First-principles data

cadmium mercury zinc selenide (Cd3Hg3Zn2Se8) (space group No. 35), neutral Hg-site vacancy (V_Hg) (site 1 of 2), 32-atom simulation cell, with respect to the elemental phases | r2SCAN | E_f: 2.4 eV
Ti4TaRu (space group C2/m), (010) surface, 6.7 Å film | HSE06 | calculated bandgap: 0.0 eV
Ba8ZnHg3As2P6 (space group No. 1) | HSE06 | calculated bandgap: 1.0 eV
Y2RuCo (space group P4/mmm) | r2SCAN (remark: doubtful: the cells may be in different spin or electronic states, so their differences needn't come from the stated change) | N(E) within ~0.4 eV of E_F: 0.615 states/eV per atom
Zr3C2O (space group No. 12) | PBEsol | θ_D from elastic constants: 662.9 K
TaSn2 (space group I4/mcm) | optPBE-vdW | N(E) within ~0.4 eV of E_F: 0.591 states/eV per atom
AlB2 (aluminum diboride) (space group No. 191), (10-11)-oriented surface, film 6.1 angstroms in thickness | SCAN+rVV10 (remark: doubtful: it includes the strain energy of another functional's geometry) | surface energy σ: 1.9 J/m²
CrAl2 (space group I41/amd), (001) surface, 11.5 Å film | HSE06 | calculated bandgap: 0.0 eV